Crystal	Case	Theory	Remark	Impurity segregation energy with respect to a substitutional lattice site in bulk HfO$_{2}$ (negative if bound) [eV]
($\bar{1}$11) twin boundary in monoclinic HfO$_{2}$ with N substituted on an O site	substitution for O, distance to boundary plane 3.1 Å, q = -1, one solute atom every 1.32 nm²	r2SCAN meta-GGA	not checked against measurements; no finite-size charge correction; the two grains differ in potential	-0.09